First-principles data

optB88-vdW//rev-vdW-DF2 predicts that the Mo(C₆H₆)₂/O₃ process for Mo, Mo(C₆H₆)₂(g) + 10 O₃(g) → Mo(s) + 12 CO₂(g) + 6 H₂O(g) (remark: this method missed its lab check, putting depositions too far uphill) has an electronic reaction energy of -76.86 eV, a reaction free energy with each gas at 1 bar (200 °C) of -81.13 eV, a reaction free energy with each gas at 1 bar (300 °C) of -82.13 eV and a reaction free energy with each gas at 1 bar (400 °C) of -83.11 eV.
rev-vdW-DF2 predicts that Zr on one N site 0.8 Å below the N-terminated ε-TaN(10-11) surface (zirconium relaxes away from the ideal site) (remark: this method missed its lab check on pure metals; reference state: metastable, as a structure with a displaced host atom lies over 1 eV lower) has a segregation energy (from the like site 4.8 Å deep, negative if this site is favored) of -8.65 eV.
PBEsol ΔSCF on HSE06 geometries predicts that a Si atom (bonded to 3 Si at 2.35 to 2.50 Å; 2.0 Å from the defect's centre; 7.6 Å into the Si0.75Ge0.25 from the other interface) at a Si vacancy (charge -1; spin moment 1 μB; 7.6 Å into the Si0.75Ge0.25 from the interface) in a stack of pseudomorphic Si0.75Ge0.25 on Si(001) (remark: atoms' shifts narrowly missed their lab check; one small model of the interface; includes a move of the unpaired electrons, which photoemission may not show; the frozen core made Si's shifts 12% too large in test molecules) has a final-state (screening) part of the Si 2p shift (relative to the mean line inside the Si0.75Ge0.25 without the defect) of -0.43 eV.
HSE06 predicts that an iron interstitial defect in monoclinic HfO₂ (space group P2₁/c) (spin-polarized, total moment 3 μB at charge state +3 and 4 μB at charge state +2) (remark: a lower electronic state was found; such values missed their lab check) has a relaxation energy (charge +3, from the geometry of charge +2) of 1.31 eV, a Huang Rhys factor (charge +3, from the geometry of charge +2) of 25, an effective phonon energy (charge +3, along the +3/+2 configuration coordinate) of 48 meV, a relaxation energy (charge +2, from the geometry of charge +3) of 1.41 eV, a Huang Rhys factor (charge +2, from the geometry of charge +3) of 29 and an effective phonon energy (charge +2, along the +3/+2 configuration coordinate) of 44 meV.
HSE06 predicts that zinc substituting for hafnium near the interface of amorphous HfO₂ on amorphous In₃GaZn₂O₈ (within a-HfO₂, 2.5 Å beyond interface 2, first shell of 7 O) (remark: one site in one model; this method missed its lab check) has an isotropic O-17 hyperfine coupling of the atom with the most spin (charge state -1) of -43.1 MHz.
rev-vdW-DF2 predicts that Al(Me-amd)Cl adsorbed on Al/Ru-terminated RuAl(110) (Me-amd: N,N'-dimethylacetamidinate) has a C-C bond length within the adsorbate of 1.49 Å and a Al-Cl bond length within the adsorbate of 2.16 Å.
harmonic transition-state theory on RPBE//rev-vdW-DF2 predicts that *CH₃CH(CH₃)OH → *CH₃CH(CH₂)OH + *H on CH₂CHCH₂*-precovered Rh(111), 3.0 CH₂CHCH₂* nm⁻² (in-plane cell area 1.01 nm²) (remark: any barrier to entering the layer is left out; may be too fast, as any rise to the separated fragments isn't counted) has a log10 of the reaction probability per collision from the gas (300 °C, if the layer doesn't block it) of -17.9.
r²SCAN+rVV10 predicts that a single Cl adatom on Os(0001) has a distance to the nearest Os atom (at the easiest hop's saddle) of 2.46 Å, a height above the clean surface's outermost atom (at the easiest hop's saddle) of 2.07 Å, a Bader charge (at the easiest hop's saddle) of -0.45 e and a magnitude of its Hirshfeld spin moment (at the easiest hop's saddle) of 0.00 μB.
HISS predicts that substitutional aluminum next to substitutional aluminum in diamond cubic Si (space group Fd-3m) (spin-polarized, total moment 1 μB at charge state -1 and 0 μB at charge state -2) (remark: the pair isn't bound at some charges) has a mass-weighted displacement ΔQ between the charge states (-1/-2) of 1.31 amu^½ Å and a largest displacement of an atom between the charge states (-1/-2) of 0.10 Å.
r²SCAN+rVV10 predicts that the band of the Hf-N stretch of NH2 bonded to Hf (the lower in wavenumber of 2 such; one mode per cell) at the reacting site after the step N-HfCl2(NH2)* + NH3 → N-HfCl(NH2)2* + HCl (earlier: HfCl4 binds at N-H and loses Cl as HCl, then NH3 replaces the grafted group's Cl with NH2, releasing HCl) on β-Si3N4(0001) with 6.0 NH2 and 6.0 NH per nm² (1.5 nm² cell) (remark: the product may have lower forms) has a mean length of the stretching bonds of 2.134 Å and a Cartesian force constant between the bond's two atoms (along the bond) of 10.1 eV/Å².
rev-vdW-DF2 gives the reaction SiH2I2* → SiH2I* + I* on Ni/Si-terminated NiSi(111) precovered with 6.9 Cl per nm² (1.16 nm² cell) (remark: this method missed its lab check on clean surfaces' barriers; the barrier may be too low, as DFT didn't follow the whole path) a reverse activation barrier from the separately adsorbed products of 1.62 eV and an energy of the transition state relative to the gas-phase reactant of 0.81 eV.
HSE06 on r²SCAN geometries gives an O atom (bonded to 2 Ga and 1 Zn at 1.83 to 1.99 Å) in amorphous Ga-Zn oxide (Ga:Zn = 2:1) (defect-free, quenched sample 6) (remark: such values missed their lab check; a learned potential made the glass) a quadrupole coupling C_Q of ¹⁷O of 6.11 MHz.
HSE06 on r²SCAN geometries gives a Ga atom (bonded to 5 O; 3.89 Å from the defect) at an O vacancy with one H 5.5 Å away (charge +1; as H on metal; the missing O was bonded to 1 In and 2 Ga; the metals nearest to the vacant site are Ga at 1.8 Å, Ga at 2.1 Å, In at 2.3 Å, Ga at 2.8 Å and Ga at 3.3 Å) in amorphous InGaZnO_x (In/Ga/Zn molar ratio 2/3/1) (remark: such values missed their lab check; a learned potential made the glass) a quadrupole coupling C_Q of ⁷¹Ga of 21.0 MHz.
r2SCAN predicts that an aluminum vacancy defect next to carbon incorporated on the nitrogen sublattice in 2H-AlN (spin-polarized, total moment 0 μB at charge state -2 and 1 μB at charge state -3, not the lowest-energy structure but a metastable one at charge state -2) (remark: the pair isn't bound at some charges; such values missed their lab check) has a relaxation energy (charge -2, from the geometry of charge -3) of 0.52 eV, a Huang Rhys factor (charge -2, from the geometry of charge -3) of 9.2, an effective phonon energy (charge -2, along the -2/-3 configuration coordinate) of 44 meV, a relaxation energy (charge -3, from the geometry of charge -2) of 0.55 eV, a Huang Rhys factor (charge -3, from the geometry of charge -2) of 9.6 and an effective phonon energy (charge -3, along the -2/-3 configuration coordinate) of 45 meV.
HSE06 on r²SCAN geometries predicts that an O atom (bonded to 4 Zn at 1.95 to 2.09 Å) in amorphous Ga-Zn oxide (Ga:Zn = 1:5) (defect-free, quenched sample 3) (remark: such values missed their lab check; a learned potential made the glass) has a quadrupole coupling C_Q of ¹⁷O of 3.14 MHz.
HSE06 on r²SCAN geometries predicts that an O atom (bonded to 3 In and 1 Zn; 3.96 Å from the defect) at interstitial H (charge -1; as a hydroxyl; nearest metals In at 2.6 Å, In at 2.7 Å, In at 2.7 Å, In at 3.0 Å and In at 3.1 Å) in amorphous In-Ga-Zn oxide (In:Ga:Zn = 4:1:1) (remark: such values missed their lab check; a learned potential made the glass; it may ionize in a larger cell; metals trap two of the electrons, and in HSE06 such forms are almost never as stable as charge +1) has a quadrupole coupling C_Q of ¹⁷O of -1.44 MHz.
HSE06 on r²SCAN geometries gives an O atom (bonded to 2 Ga and 1 Zn; 3.70 Å from the defect) at interstitial H (charge +1; as a hydroxyl; nearest metals Ga at 2.4 Å, Ga at 2.5 Å, Ga at 2.9 Å, Ga at 3.1 Å and Zn at 3.3 Å) in amorphous Ga-Zn-O with Ga:Zn = 5:1 (remark: such values missed their lab check; a learned potential made the glass) a quadrupole coupling C_Q of ¹⁷O of 4.98 MHz.
PBEsol on rescaled r²SCAN geometries gives a chlorine interstitial defect in IrSi (space group Pnma) (preferred site, Cl from HCl with H₂ evolution) (remark: not checked against measurements; the small cell strains the interstitial, raising its energy) a solution energy (without zero-point energy) of 5.52 eV and a solution energy (with zero-point energy from r2SCAN) of 5.53 eV.
r²SCAN on r²SCAN+rVV10 geometries predicts that the adsorbed product of the step O-H* + Ti(C5Me5)(OMe)3 → O-Ti(C5Me5)(OMe)2* + MeOH on hydroxylated anatase TiO2(001), with 4.7 terminal OH per nm² (coverage 0.78 per nm²) (remark: the real surface's full reconstruction is left out; the product may have lower forms) has a shift of the vacuum level by the adsorbate (relative to the adsorbate-free surface) of -1.04 eV.
r2SCAN predicts that a fluorine interstitial defect in Ta₂AlC (space group P6₃/mmc) (at 1 bar F₂, assuming no compound formation) (remark: not checked against measurements; beyond the dilute limit, so only a formal value) has a log10 of the solubility in F atoms per host atom (100 °C) of 27.4, a log10 of the solubility in F atoms per host atom (400 °C) of 13.2 and a log10 of the solubility in F atoms per host atom (800 °C) of 6.7.
HSE06-D3(BJ)//r²SCAN+rVV10 gives the ligand transfer O* + PF5 → O-PF4* + F*, which hands F to a top Mg atom (originally bonded to 5 O) on (100)-oriented MgO with a clean surface (surface area of 1.41 nm² per cell) (remark: not checked against measurements; a halogen has also taken the site of a surface O) a reaction energy (from the separated reactants to the product, at the best site found) of -2.59 eV.
r²SCAN+rVV10 gives an MFM capacitor at 0 V (ferroelectric: Pca21 Hf₀.₅Zr₀.₅O₂ (111), both electrodes: Pt (111)) (6 cation planes thick, ordered alloy, fcc Pt strained to fit the film, abrupt single-domain model, polarization counted from cubic fluorite, with 1/2 O removed for each outermost cation at its top interface, polarized away from the top interface, planes counted from the interface that the polarization points away from) (remark: not checked against measurements) a mean cation Bader charge in cation plane 1 of 2.52 e, a mean cation Bader charge in cation plane 2 of 2.67 e, a mean cation Bader charge in cation plane 3 of 2.67 e, a mean cation Bader charge in cation plane 4 of 2.67 e, a mean cation Bader charge in cation plane 5 of 2.67 e and a mean cation Bader charge in cation plane 6 of 2.57 e.
RPBE on r²SCAN geometries predicts that solute K atoms in Ru (space group P6₃/mmc) (remark: the same calculation in r2SCAN missed its lab check on differences between solutes) has an equilibrium activation energy of diffusion by vacancies, from its most stable site of 3.62 eV.
optB88-vdW on rev-vdW-DF2 geometries gives an ordered monolayer of the phosphonic acid C11H26NO3P (R-PO(OH)2 → RPO3H* + ½ H2, R = 11-aminoundecyl) on clean copper (100) surface (remark: not checked against measurements; a small difference, which magnifies errors; at one density or more, a proton has passed between the heads, so the equation gives their average form) a reaction energy per added molecule (on going from 4.51 to 5.26 per nm², negative if favourable) of -3.1 eV.
r²SCAN-D4/SMD//B3LYP-D4 with no outer waters predicts that the aqueous conversion of [Cd(C6H6O7)(H2O)3] (distorted octahedral, singlet, ligand bound by 1 alcohol OH and 2 carboxyl O, protonated at carboxyl O and coordinated alcohol O) to [Cd(C6H6O7)(H2O)4] (octahedral, singlet, ligand bound by 2 carboxyl O, protonated at alcohol O and carboxyl O) (balanced by liquid water; ligand, in any protonation state: citrate) (remark: not checked against measurements) has a standard Gibbs energy change at 25 °C of 11.3 kJ/mol.
r²SCAN+rVV10 on r²SCAN geometries gives an extra Ag atom in organosilicate glass (SiCOH) with one methyl group to three Si (charge 0, mean over cells) (remark: not checked against measurements; the glass is a bond-switching model; a lower path may be missing) a barrier to migrate 10 Å from its lowest site of 0.42 eV.
HSE06 on r²SCAN geometries predicts that an O atom (bonded to 1 In and 3 Zn; 2.49 Å from the defect) at an O vacancy holding two H (charge 0; as two H on metals; the missing O was bonded to 3 In and 1 Zn; nearest metals In at 2.0 Å, Zn at 2.3 Å, In at 2.5 Å, In at 2.5 Å and Zn at 2.6 Å) in amorphous In-Ga-Zn oxide (In:Ga:Zn = 2:1:3) (remark: such values missed their lab check; a learned potential made the glass) has a quadrupole coupling C_Q of ¹⁷O of -3.17 MHz.
DD-PBE0 on HSE06 geometries predicts that Sb on La's site in hexagonal La2O3 (space group P-3m1) (charge -1, spin 1/2, about Cs symmetry) (remark: this charge is never the stable one) has a net spin on all the La atoms of 0.11 electrons, a net spin on all the O atoms of 0.42 electrons and a net spin on all the Sb atoms of 0.47 electrons.
RPBE ΔSCF on r²SCAN+rVV10 geometries predicts that a C atom (in a molecule with no bond to the surface; bonded to 3 H and C; one of 3 alike) of intact adsorbed GaEt3 on clean Si-Co-Si trilayer-terminated CoSi₂(111) (0.91 nm⁻² coverage) (remark: not checked against measurements; at best metastable, as a reacted form is lower) has a core-level C 1s binding-energy shift (relative to C bonded to 3 H and C in gaseous GaEt3, after adding the adsorbate-free surface's work function) of -1.69 eV.
r²SCAN + one-dimensional multiphonon theory with HSE06 coupling gives copper incorporated on the titanium sublattice in antiferrodistortive SrTiO₃ (spin-polarized, total moment 0 μB at charge state +1 and 1 μB at charge state 0) (remark: depends on the cell's size; may include a distortion of the host itself; other routes probably dominate; such values missed their lab check badly, and real capture can be far faster) a direct multiphonon capture cross-section at 300 K (electron capture at charge +1) of 7.9e-19 cm².
r²SCAN-D4//ωB97X-D3(BJ) predicts that the gas-phase dissociative ionization e⁻ + Pt(OH)(hfac) → Pt(hfac) + OH⁺ + 2 e⁻ (hfac: hexafluoroacetylacetonato) (remark: not checked against measurements) has a thermochemical threshold energy at 0 K of 16.65 eV.
HSE06 predicts that a Si vacancy with 2 added H atoms near the Si₄O₅N₂/Si(001) interface (d_int = 3.4 Å (in Si, from interface #1)) (remark: one site in one model) has a net spin moment (charge state +1) of 1 μB and a largest Hirshfeld spin of one atom, on Si (charge state +1) of 0.38 μB.